Simulation summary

Calculations on LaPd3Sn in Imma, no. 74 with PET-MAD-S 1.6 (machine-learned potential) yield a heat of formation of -0.70 eV per atom.

Calculations on an As atom occupying a S lattice site (site 3 of 4) in Hf3NbS8 in P-3m1, no. 164 (1/24 substitution) with HSE06+D3(BJ) yield a ΔE_sub of 3.41 eV.